Simulation summary

Compound & System & Theory & Minimum Si-Si bond length between adsorbate and surface [Å] & Shortest Si–Mo bond length between adsorbate and surface [Å] & d(Si–Cl) in the adsorbate [Å] \\
\hline
SiCl(ads) on Si-terminated t-MoSi2(112) with preadsorbed Si (4.8 nm⁻²) & surface cell area 1.24 nm² & rev-vdW-DF2 & 2.27 & 2.60 & 2.08 \\